We ran r²SCAN on Cu9Al4 (P-43m) and found that its 3d orbital population per Cu atom (occupied states) is 9.7, its Cu 3d-band center vs. EF (occupied states) is -3.60 eV, its 3p orbital population per Al atom (occupied states) is 2.7 and its Al 3p-band center vs. EF (occupied states) is -4.02 eV. When C13H12ClN3O3 (Cc, No. 9) is calculated with r2SCAN+rVV10 shifted to the HSE06 gap, the refractive index along the b axis at 589 nm is 1.66, the refractive index (589 nm, 3° from c) is 1.93 and the n (λ = 589 nm, E nearly ⊥ bc) is 2.28. When BiCuW2O8 (P-1, No. 2) is calculated with r²SCAN, the magnitude of e²qQ/h at the Cu site is 43.2 MHz, the highest NQR transition frequency for Cu is 22.4 MHz, the principal EFG component Vzz at the W site is 20.7 ×10²¹ V/m² and the W quadrupolar asymmetry parameter ηQ is 0.78. We ran r²SCAN on Mg2PdAu (P4/mmm, No. 123) and found that its mean Bader atomic volume of magnesium is 5.6 Å^3, its mean Bader atomic volume of palladium is 26.7 Å^3 and its mean Bader atomic volume of gold is 28.5 Å^3. We ran r²SCAN on ScNi3Al9 (R32) and found that its CIE L* is 77, its CIELAB a* is 1, its CIELAB b* (+ yellow, − blue) is -3 and its C* value in CIELAB color space is 3. We ran r²SCAN on GdCu4In (F-43m, No. 216) and found that its 11 component of the elastic stiffness tensor in Voigt notation is 172 GPa, its 12 component of the elastic stiffness tensor in Voigt notation is 84.4 GPa and its 44 component of the elastic stiffness tensor in Voigt notation is 63.3 GPa. We ran r²SCAN on high-temperature yttrium borohydride and found that its principal EFG component Vzz at the Y site is 0.00 ×10²¹ V/m², its principal EFG component Vzz at the B site is -0.043 ×10²¹ V/m², its B quadrupolar asymmetry parameter ηQ is 0.00, its magnitude of e²qQ/h at the B site is 0.042 MHz, its highest NQR transition frequency for B is 0.021 MHz and its principal EFG component Vzz at the H site is 1.73 ×10²¹ V/m². When SrSc4Pt5 (P4/mmm, No. 123) is calculated with r²SCAN, the reflectance dip wavelength is 400 nm and the minimum reflectance of the dip is 21 %. We ran r2SCAN + SOC on NaMoSbO5 (P2_1/c, No. 14) and found that its valence-band spin-splitting energy is 0.00 meV, its valence-band spin-splitting coefficient α is 0.00 eV Å, its CB spin splitting is 0.00 meV and its spin-splitting strength α in the conduction band is 0.00 eV Å. We ran r²SCAN on Zr7Bi2 (P-62m, No. 189) and found that its principal EFG component Vzz at the Bi site is 5.37 ×10²¹ V/m², its Bi quadrupolar asymmetry parameter ηQ is 0.00, its magnitude of e²qQ/h at the Bi site is 54.8 MHz and its highest NQR transition frequency for Bi is 9.14 MHz. When Ba2SrGa2Si2 (Immm, No. 71) is calculated with r²SCAN, the principal EFG component Vzz at the Ba site is -1.62 ×10²¹ V/m², the Ba quadrupolar asymmetry parameter ηQ is 0.03, the magnitude of e²qQ/h at the Ba site is 9.26 MHz, the highest NQR transition frequency for Ba is 4.63 MHz, the principal EFG component Vzz at the Sr site is 1.85 ×10²¹ V/m² and the Sr quadrupolar asymmetry parameter ηQ is 0.67. We ran r2SCAN+rVV10 on CsKLi2Se2 (P4mm, No. 99) and found that its electron DOS effective mass is 0.32 m_0, its Nc at 300 K is 4.5e+18 cm⁻³, its energy distance from the lowest conduction band to the next is 0.58 eV, its valence-band hole effective mass is 1.3 m_0, its density-of-states mass md* for holes is 2.5 m_0 and its valence band effective density of states Nv at 300 K is 1e+20 cm⁻³.